We ran r²SCAN on meisserite (Na5UO2(HSO4)(SO4)3·H2O) and found that its formation energy is -1.92 eV per atom.
When intermetallic Ba4PdAu in P4/mmm, #123 is calculated with r²SCAN, the formation energy is -0.48 eV per atom.
When intermetallic MnCu12Zn3 in P4/mmm, #123 is calculated with r²SCAN, the formation energy is -0.06 eV per atom.
When Cs3PbCd2F9 (cesium lead cadmium fluoride) in P-3m1, #164 is calculated with r²SCAN, the formation energy is -2.72 eV per atom.
When KNpS2O8 in P-1, #2 is calculated with r²SCAN, the formation energy is -2.20 eV per atom.
When Fr2SnS4 (francium tin sulfide) in C2/m, #12 is calculated with r²SCAN+rVV10, the formation energy is -0.95 eV per atom.
We ran r²SCAN on Ca2Mg2In2N in I41/amd and found that its formation energy is -0.63 eV per atom.
We ran r²SCAN on Ti6RuBi2 in P-62m and found that its formation energy is -0.24 eV per atom.